DFT results

PBEsol ΔSCF on r2SCAN+rVV10 geometries gives a surface Si atom (bonded to 3 O, and to O of the adsorbate; 2.0 Å below the adsorbate-free surface's top heavy atom) beside reacted 2,2,6,6-tetramethyl-3,5-heptanedione (enol) (turned into C12H23O2 (with CH3 from the slab, on Si)) on CH₃-functionalized a-SiO₂ with 4.1 Si-CH₃ sites per nm² (adsorbate coverage of 0.34 per nm²) (remark: its lab check passed, but had no case like this; one small patch, and a learned potential made the glass; other products may be lower) a core-level Si 2p3/2 binding energy (from the vacuum level of the adsorbate-free surface, calibrated to one measured line) of 107.74 eV and a core-level Si 2p3/2 binding-energy shift (relative to the substrate's own line) of -0.10 eV.
HSE06 ΔSCF on r2SCAN+rVV10 geometries gives a surface Si atom (bonded to 3 Si, and to Pt of the adsorbate; 0.2 Å below the adsorbate-free surface's top heavy atom) beside intact adsorbed Pt(MeCp)Me3 on pristine p(2×2)-reconstructed Si(100) with buckled dimers (adsorbate coverage of 0.85 per nm²) (remark: its lab check passed, but had no case like this; partly dissociated, with a bond stretched by over 18%; at best metastable, as a reacted form is lower) a core-level Si 2p3/2 binding energy (from the vacuum level of the adsorbate-free surface, calibrated to one measured line) of 103.94 eV and a core-level Si 2p3/2 binding-energy shift (relative to the substrate's own line) of -0.36 eV.